Simulation summary

crystal & case & theory & remark & defect-induced band shift relative to the Fermi level in cation plane 1 [eV] & defect-induced band shift relative to the Fermi level in cation plane 2 [eV] & defect-induced band shift relative to the Fermi level in cation plane 3 [eV] & defect-induced band shift relative to the Fermi level in cation plane 4 [eV] & defect-induced band shift relative to the Fermi level in cation plane 5 [eV] & defect-induced band shift relative to the Fermi level in cation plane 6 [eV] \\
\hline
a shorted capacitor of polar (Pca21) Hf0.5Zr0.5O2 (111) between Pt(111) electrodes & 6 cation planes thick, ordered alloy, fcc Pt strained to fit the film, abrupt single-domain model, polarization counted from cubic fluorite, polarized from bottom to top, with one O vacancy in the outermost layer at the bottom interface, one per 45 Å², neutral cell, planes counted from the interface that the polarization points away from & r²SCAN+rVV10 & not checked against measurements; an electrode reconstructed & -0.23 & -0.28 & -0.20 & -0.15 & -0.12 & -0.08 \\
short-circuited Ru(0001)/HfO$_2$(111)/Ru(0001) capacitor with a polar Pca2_1 film & 6 cation planes thick, hcp Ru strained to fit the film, abrupt single-domain model, polarization counted from cubic fluorite, polarized from bottom to top, with one O vacancy in the outermost layer at the bottom interface, one per 45 Å², neutral cell, planes counted from the interface that the polarization points away from & r²SCAN+rVV10 & not checked against measurements & -0.04 & -0.14 & -0.10 & -0.07 & -0.03 & -0.01 \\
MFM capacitor at 0 V (ferroelectric: Pca21 Hf$_{0.5}$Zr$_{0.5}$O$_2$ (001), both electrodes: Si-terminated WSi$_2$ (001)) & 8 cation planes thick, ordered alloy, tetragonal WSi2 strained to fit the film, abrupt single-domain model, polarization counted from cubic fluorite, polarized from bottom to top, with one O moved from the film's outermost layer into the electrode at the top interface, one per 53 Å², neutral cell, planes counted from the interface that the polarization points away from & r²SCAN+rVV10 & not checked against measurements & -0.09 & -0.17 & -0.25 & -0.32 & -0.38 & -0.44 \\
short-circuited Rh(111)/Hf$_{0.5}$Zr$_{0.5}$O$_2$(111)/Rh(111) capacitor with the film in the ferroelectric Pca2_1 phase & 6 cation planes thick, ordered alloy, fcc Rh strained to fit the film, abrupt single-domain model, polarization counted from cubic fluorite, polarized from bottom to top, with one O vacancy in the outermost layer at the bottom interface, one per 45 Å², neutral cell, planes counted from the interface that the polarization points away from & r²SCAN+rVV10 & not checked against measurements & -0.08 & -0.19 & -0.14 & -0.09 & -0.05 & -0.02 \\
short-circuited Ru(0001)/Hf$_{0.5}$Zr$_{0.5}$O$_2$(111)/Ru(0001) capacitor with a polar Pca2_1 film & 6 cation planes thick, ordered alloy, hcp Ru strained to fit the film, abrupt single-domain model, polarization counted from cubic fluorite, polarized from bottom to top, with one added O atom in the bottom electrode, one per 45 Å², neutral cell, planes counted from the interface that the polarization points away from & r²SCAN+rVV10 & not checked against measurements & 0.06 & 0.09 & 0.07 & 0.06 & 0.03 & 0.01 \\
RuAl(110)/FE-Hf$_{0.5}$Zr$_{0.5}$O$_2$(001) (Pca2_1)/RuAl(110) junction at zero bias (short circuit) & 8 cation planes thick, ordered alloy, CsCl-type RuAl strained to fit the film, abrupt single-domain model, polarization counted from cubic fluorite, polarized from bottom to top, with one O vacancy in the outermost layer at the top interface, one per 79 Å², neutral cell, planes counted from the interface that the polarization points away from & r²SCAN+rVV10 & not checked against measurements & 0.00 & 0.00 & 0.00 & 0.00 & 0.00 & -0.02 \\
capacitor at V = 0 (film: wurtzite Al$_{0.67}$Sc$_{0.33}$N (0001), both electrodes: CoSi$_2$ (111) with Si termination) & 8 cation planes thick, ordered alloy with zigzag chains of the rarer cation, fluorite-type CoSi2 strained to fit the film, abrupt single-domain model, polarized from bottom to top, with one N moved from the film's outermost layer into the electrode at the bottom interface, one per 83 Å², neutral cell, planes counted from the interface that the polarization points away from & r²SCAN+rVV10 & not checked against measurements; an electrode reconstructed & -0.12 & -0.08 & -0.07 & -0.06 & -0.04 & -0.03 \\
a shorted capacitor of wurtzite AlN (0001) between W(110) electrodes & 8 cation planes thick, bcc W strained to fit the film, abrupt single-domain model, polarized from bottom to top, with one N moved from the film's outermost layer into the electrode at the bottom interface, one per 42 Å², neutral cell, planes counted from the interface that the polarization points away from & r²SCAN+rVV10 & not checked against measurements & -0.16 & 0.01 & 0.03 & 0.02 & 0.02 & 0.01 \\
a shorted capacitor of polar (Pca21) Hf0.5Zr0.5O2 (001) between RhAl(110) electrodes & 8 cation planes thick, ordered alloy, CsCl-type RhAl strained to fit the film, abrupt single-domain model, polarization counted from cubic fluorite, polarized from bottom to top, with one O vacancy in the outermost layer at the top interface, one per 79 Å², neutral cell, planes counted from the interface that the polarization points away from & r²SCAN+rVV10 & not checked against measurements & -0.04 & -0.06 & -0.09 & -0.11 & -0.14 & -0.18 \\
a shorted capacitor of wurtzite AlN (0001) between O-ended IrO2(101) electrodes & 8 cation planes thick, rutile IrO2 strained to fit the film, single domain, polarized from bottom to top, with one N moved from the film's outermost layer into the electrode at the bottom interface, one per 50 Å², neutral cell, planes counted from the interface that the polarization points away from & r²SCAN+rVV10 & not checked against measurements; an electrode reconstructed; the vacancy moved or changed its form; the defect is spread over several sites & 0.10 & 0.12 & 0.11 & 0.09 & 0.07 & 0.05 \\